Computed values

GGA-PBEsol gives Ni3Al4 (C2/m) (-1.6% uniaxial strain along [100]) a mean density of states in a window of roughly ±0.2 eV centred on EF of 0.484 states/eV per atom, an E_strained − E_unstrained of 0.310 meV/atom and an applied uniaxial stress (σ > 0 for tension) of -0.597 GPa.
LDA gives HfN2V (P-6m2, no. 187) (-1.2% biaxial strain in the (0001) plane) a mean density of states in a window of roughly ±0.2 eV centred on EF of 0.375 states/eV per atom, a mean carrier speed at the Fermi energy of 3.514 10⁵ m/s, an E_strained − E_unstrained of 5.580 meV/atom and a mean in-plane stress σ∥ (positive = tensile) of -8.052 GPa.
PW91 predicts that Hf3N5Ti2 (Immm, no. 71) has a mean density of states in a window of roughly ±0.2 eV centred on EF of 0.395 states/eV per atom.
LDA predicts that MnCoPtPd (Pmmm) has a mean density of states in a window of roughly ±0.2 eV centred on EF of 1.400 states/eV per atom, a mean carrier speed at the Fermi energy of 2.556 10⁵ m/s, a spin polarization around the Fermi energy of 21.13 % and a maximum local spin moment of 2.878 Bohr magnetons.